Relaxed structures from a DFT study of these cases:
- bulk polar (Pca21) HfO2; stress-free
- bulk fluorite-type CoSi2; stress-free
- a shorted capacitor of polar (Pca21) HfO2 (001) between Co-ended CoSi2(001) electrodes; 8 cation planes thick, fluorite-type CoSi2 strained to fit the film, abrupt single-domain model

They can include metastable forms, forms that only their symmetry keeps from distorting, and reference structures, such as a clean host or a free molecule. Many lattices were held, and may come from another functional. Learned potentials proposed many of the starting structures, and made any amorphous part.

A periodic stack of film and electrode (16 Co, 32 Hf, 64 O and 24 Si atoms), relaxed in r2SCAN+rVV10 with its third lattice vector free:
136
Lattice="5.2214 5.0118 0 -5.2214 5.0118 0 0.0393 -0.2342 29.9169" pbc="T T T"
O 0.673 1.548 0.565
O -1.939 5.867 0.559
O 3.284 5.869 0.564
O 0.671 6.564 0.56
O -1.259 3.493 1.231
O -3.871 3.925 1.232
O 1.351 3.929 1.228
O -1.26 8.503 1.23
Hf 0.169 2.528 2.491
Hf -2.442 4.892 2.491
Hf 2.78 4.893 2.491
Hf 0.168 7.541 2.493
O -0.672 0.808 3.103
O -0.672 5.819 3.101
O -3.282 6.613 3.102
O 1.939 6.614 3.102
O -1.37 3.49 3.723
O -3.981 3.931 3.724
O 1.24 3.931 3.722
O -1.37 8.502 3.723
Hf 2.432 2.557 5.008
Hf -0.179 4.865 5.008
Hf 5.043 4.866 5.008
Hf 2.432 7.57 5.009
O 0.656 1.6 5.602
O -1.955 5.822 5.601
O 3.266 5.823 5.601
O 0.656 6.612 5.602
O -1.254 3.49 6.241
O -3.865 3.933 6.241
O 1.357 3.933 6.238
O -1.254 8.503 6.239
Hf 0.171 2.552 7.519
Hf -2.442 4.875 7.518
Hf 2.779 4.874 7.515
Hf 0.168 7.566 7.517
O -0.665 0.807 8.105
O -0.661 5.818 8.103
O -3.271 6.62 8.105
O 1.947 6.619 8.109
O 1.247 3.937 8.748
O -1.366 3.49 8.754
O -3.977 3.938 8.752
O -1.365 8.505 8.75
Hf 2.434 2.56 10.031
Hf -0.178 4.874 10.019
Hf 5.038 4.878 10.025
Hf 2.424 7.566 10.024
O 0.64 1.63 10.584
O -1.967 5.808 10.595
O 3.256 5.818 10.6
O 0.634 6.633 10.591
O -1.263 3.492 11.269
O -3.878 3.944 11.266
O 1.357 3.955 11.263
O -1.261 8.506 11.262
Hf 0.173 2.559 12.51
Hf -2.44 4.857 12.521
Hf 2.801 4.903 12.54
Hf 0.177 7.559 12.524
O -0.597 0.774 13.036
O -3.219 6.666 13.015
O 1.986 6.685 13.009
O -0.654 5.784 13.082
O -1.351 3.47 13.801
O -3.941 3.953 13.81
O 1.247 3.96 13.763
O -1.311 8.487 13.754
Hf 2.448 2.563 14.908
Hf -0.22 4.866 15.025
Hf 5.03 4.863 15.029
Hf 2.403 7.506 15.021
O 3.097 5.597 15.221
O 0.506 6.737 15.333
O 0.616 1.704 15.363
O -2.096 5.746 15.49
O -1.348 3.42 16.299
O 1.313 3.888 16.271
O -1.316 8.371 16.3
O -3.921 3.948 16.368
O -0.55 0.565 17.183
Hf 0.15 2.448 17.292
O 2.131 6.737 17.315
Hf 2.79 4.821 17.362
Hf -2.433 4.97 17.419
O -0.433 5.482 17.405
Hf 0.189 7.408 17.369
Co 0.058 0.038 18.899
Co 2.204 2.167 18.962
Co 2.608 7.271 19.111
Co -0.097 4.65 19.161
Si 3.828 3.499 19.875
Si 1.184 8.603 20.184
Si 1.478 5.77 20.265
Si -1.542 6.015 20.308
Si 1.187 0.985 20.541
Si 1.155 3.418 20.523
Si -1.412 3.474 20.547
Si 3.895 5.972 20.464
Co -0.423 7.628 21.713
Co 2.853 4.388 21.769
O 0.917 6.334 21.761
Co -2.795 4.715 21.885
Co -0.105 2.181 21.96
Si -1.493 6.011 23.242
Si 1.251 3.414 23.278
Si -1.434 3.477 23.26
Si 1.41 5.789 23.282
Si 3.848 5.92 23.284
Si 1.205 0.95 23.381
Si 1.148 8.534 23.369
Si -1.382 8.453 23.516
Co -0.1 4.805 24.601
Co 2.467 7.168 24.64
Co 5.104 4.799 24.829
Co -2.725 7.175 24.806
Si -1.422 3.488 25.872
Si 1.152 3.497 25.934
Si 3.786 3.486 26.035
Si 1.22 8.466 25.966
Si 1.179 5.98 26.249
Si 1.19 0.982 26.329
Si -1.4 5.956 26.261
Si 3.764 5.998 26.286
Co -0.159 2.464 27.477
Co -2.703 4.497 27.489
Co 2.437 4.537 27.504
Co -0.106 7.417 27.497
O 3.745 3.432 28.646
O 1.128 3.503 28.648
O 1.145 8.548 28.647
O -1.475 3.427 28.654
Hf 2.462 2.387 29.905
Hf -0.148 4.564 29.904
Hf 2.462 7.399 29.908
Hf -0.147 9.573 29.906
